[r2SCAN+rVV10] bare β-Si3N4(0001), reaction SiH2(NEt2)2 → SiH2(NEt2)* + NEt2* (dissociative adsorption), 1.50 nm² cell: energy of the slab's highest occupied state with respect to vacuum prior to reaction = -6.21 eV, E_LUMO of the slab vs. vacuum (before the step) = -3.34 eV
[r2SCAN+rVV10] low-cristobalite SiO2(101) carrying 4.9 single (Q³) SiOH groups per 100 Å², reaction Si-O-H* + LaCp3 → Si-O-La(C5H5)2* + CpH (next cycle's ligand exchange; following O-H* + SiCl4 → O-SiCl3* + HCl and then O-SiCl3* + H2O → O-SiCl2(OH)* + HCl and then O-SiCl2(OH)* + H2O → O-SiCl(OH)2* + HCl and then O-SiCl(OH)2* + H2O → O-Si(OH)3* + HCl; the grafted Si is bonded to one O of the surface), 1.63 nm² cell: energy of the slab's highest occupied state with respect to vacuum prior to reaction = -7.95 eV, E_LUMO of the slab vs. vacuum (before the step) = -1.39 eV, outward dipole change Δμ per cell (TS − initial surface) = 0.65 e Å